Computed values

| Crystal | Symmetry | System | Functional | Remark | Result |
|---|---|---|---|---|---|
| half-Heusler LuPdBi | F-43m, #216 | - | r2SCAN+rVV10 | - | net magnetization 0.0 μB/atom |
| GaAs (dopant: Be, doping density: 10^18.1/cm³, growth: 900 °C at anion share 0.5) | - | - | VASP (PBEsol) | in holes, at the solubility limit | log10 doping limit (cm⁻³) 20.77 |
| as-grown Ge:Ga (Ga concentration 10^20.12 cm⁻³, growth at 600 °C) | - | - | VASP (PBEsol with hybrid band edges) | - | base-10 logarithm of the hole concentration per cm³ 20.12; log10 of the compensating charge density in e/cm³ 12.46; supersaturation in energy terms -0.154 eV |
| HfO2: monoclinic HfO2 with 2 N added and 1 O removed, in charge state −2, structure 24a362 | - | - | Our DFT code (PBEsol) | - | energy relative to the initial configuration -2.52 eV |
| AlBO3 | P21/c, #14 | - | r2SCAN | - | net magnetization 0.0 μB/atom |
| MgO: MgO with 3 N added, in charge state +1, structure fdd0ad | - | - | Our DFT code (PBEsol) | - | energy relative to the initial configuration -7.25 eV |
| strained Al41Ga6B1N48:Ge with ε = −2% | - | - | HSE (32% exact exchange) | - | ΔE_mix (unstrained binary reference) 83 meV per cation |
| ordered CuIn0.4Al0.6O2 | C2/m, #12 | - | HSE06 | - | theoretical band gap 2.7 eV |
| GaAs–AlAs mixed crystal with 40% AlAs and Zn impurities at a density of 10^18 cm⁻³ (growth conditions: 650 °C, anion share 0.3) | - | - | Our DFT code (r2SCAN) | in holes, at the solubility limit | log10 doping limit (cm⁻³) 19.55 |
| Pb3(AsO4)Br3 | R3m, #160 | - | HSE06+D3 | - | E_form -1.2 eV/atom |
| RbIn3Br4 | Pmmn | (001) surface | r2SCAN+rVV10 | - | E_surf 0.2 J/m^2 |
| Tm5Pd2Bi | I4/mcm, #140 | interstitial hydrogen | r2SCAN | 4f moments left out | binding energy of a single interstitial H atom 1.10 eV; volume change on inserting one H atom 2.5 Å^3; change in total cell magnetisation on addition of one hydrogen atom 0.00 Bohr magnetons |
| SrBeO2 | I-42d, #122 | - | r2SCAN | - | volume per atom 11 Å3/atom |
| Zn3S2Cl2 | Pmmm | Li on Zn's site | the study of a defect (r2SCAN, against HSE06's band edges, with one trapped carrier's self-interaction removed) | - | defect formation energy (DFE) with E_F at the center of the band gap, under defect-favoring growth conditions 0.29 eV |
| Na3BO3 | P21/c, #14 | - | an optimally tuned hybrid (PBE-based) | - | theoretical E_g^dir − E_g (optimally tuned hybrid) 0.04 eV; tuned short-range Fock exchange fraction α 40.2 %; spread of the WF selected for tuning 3.25 Å² |
| (102) LiThSnSb surface | P4/nmm, #129 | - | PET-MAD (on structures that it relaxed, not DFT) | - | energy barrier for dissociating gaseous NH3 on the surface from a machine learning force field (MLFF), with structures optimised by the same model 0.00 eV; dissociation barrier of adsorbed NH3 (MLIP, on MLIP-relaxed structures) 0.53 eV |
| SrAgSn | Pnma | - | PBE | - | net magnetization 0.0 μB/atom |
| Zr3Nb2Si3 | P63/mcm, #193 | - | r2SCAN | - | mass per unit volume 6.29 g/cm3; E_hull (compound itself excluded from the hull) 16 meV/atom; cohesive energy E_c 6.35 eV/atom; electronic DOS g(E_F) 0.54 per eV per atom |
| CsNO2 | P3121, #152 | - | r2SCAN | - | net magnetization 0.0 μB/atom |
| LuRh | Pm-3m | (110) surface | PBE | - | E_surf 1.4 J/m^2 |
| 4H polytype of SiC containing 10^20.25 Al dopant atoms/cm³ after 2200 °C growth in a 10^−3 bar hydrogen ambient with anion share 1 followed by annealing at 1250 °C | - | - | HSE06 with charged-cell correction | hydrogen from H2 or its compound with the anion, whichever gives it the lower chemical potential | acceptor ionization energy 0.213 eV |
| SrCu2O2 | I41/amd, #141 | - | the study of doping limits (r2SCAN, against HSE06's band edges) | - | lowest Fermi level attainable by p-type doping, referenced to the VBM 0.01 eV; n-type doping limit (E_CBM − E_F) 1.71 eV |
| Hf4Ni5Sn4 | P-43m, #215 | - | r2SCAN | - | volume per atom 18 Å3/atom |
| (110) cubic Pb2MgWO6 surface | - | - | r2SCAN | - | ionisation energy 6.8 eV |
| MgB2H2F6 | P-3, #147 | - | r2SCAN | - | mass per unit volume 2.11 g/cm3; E_hull (compound itself excluded from the hull) 29 meV/atom; cohesive energy E_c 4.71 eV/atom |
| (101) CuSe2 surface | Pnnm, #58 | - | r2SCAN | - | E_surf 0.2 J/m^2 |
| Li2Nb8Rh7Pt2 | I4/mmm | - | r2SCAN+rVV10 | - | mass per unit volume 10.66 g/cm3; E_hull (compound itself excluded from the hull) 37 meV/atom; cohesive energy E_c 6.29 eV/atom; electronic DOS g(E_F) 0.72 per eV per atom |
| Sr2Bi2S5 | P-3m1, #164 | - | a fit to the RPA's screening (on r2SCAN's bands) | - | screening wavenumber 1.21 Å⁻¹ |
| CdGa2Se2S2 | C2, #5 | - | DD-r2SCANH with spin-orbit coupling | - | energy by which the lowest direct gap exceeds the band gap with the DD-r2SCANH functional 0.00 eV |
| Cs3MgBrCl4 | I4/mcm, #140 | - | r2SCAN+rVV10 | - | volume per atom 35 Å3/atom |
| NV defect (q = −1) in 3C-SiC with one C atom in a back position and strain components of −1.3%, −2% and 0% | - | - | PBE spin-spin tensor | - | D 2214 MHz; zero-field splitting parameter E 445 MHz |
| IrSi2 | Fm-3m, #225 | - | r2SCAN | - | E_form -0.5 eV/atom |